At the HSE06 level, the (010) surface of AgInSeTe (space group Cc) (8.8 Å film) shows an average nearest-neighbor distance of 2.653 Å, a distance between the top and bottom atomic planes of the slab of 7.715 Å and a separation of the closest pair of atoms of 2.586 Å.
According to PBEsol, the (001) surface of Au4Cu4Sn (space group I4/m) (8.7 Å film) has an average nearest-neighbor distance of 2.575 Å, a distance between the top and bottom atomic planes of the slab of 6.620 Å and a separation of the closest pair of atoms of 2.473 Å.
At the HSE06+D3 level, a 2D form of InSiTe3 (space group C2/m, #12) (1 layer) shows an average nearest-neighbor distance of 2.562 Å, a height difference Δz between the highest and lowest atoms of 3.774 Å and a unit cell dimension a of 7.053 Å.
According to r2SCAN, a (100)-oriented Co2IrHf2 surface (space group P4/mbm, #127) (9.9 Å film) has an average nearest-neighbor distance of 2.442 Å, a distance between the top and bottom atomic planes of the slab of 8.719 Å and a separation of the closest pair of atoms of 2.223 Å.